Calculated properties

monoclinic In2MnTl2Cl6 in C2/m, #12 by r²SCAN+U+rVV10 → size of the spin moment per manganese atom with spin-orbit interaction included 4.50 μB
cubic InHg2Eu in Fm-3m, #225 by r²SCAN → size of the spin moment per europium atom with spin-orbit interaction included 6.80 μB